{"formula": "monoclinic ScCu2InO4", "sg": "C2/m", "case": "(001) biaxial strain, ε = -1%", "xc": "DFT (PBE)", "electron band mass [m0]": 0.52}
{"formula": "rhombohedral PbCdSe2", "sg": "R-3m", "xc": "DFT (PBE)", "electron band mass [m0]": 0.20}
{"formula": "monoclinic ordered AlP0.5As0.5", "sg": "Cm", "case": "at the lattice parameters of Ga2PAs", "xc": "PBE+D3(BJ)", "remark": "doubtful", "electron band mass [m0]": 0.31}
{"formula": "monoclinic ZrCl4", "sg": "P2/c", "xc": "PBE+D3(BJ)", "remark": "doubtful", "electron band mass [m0]": 3.27}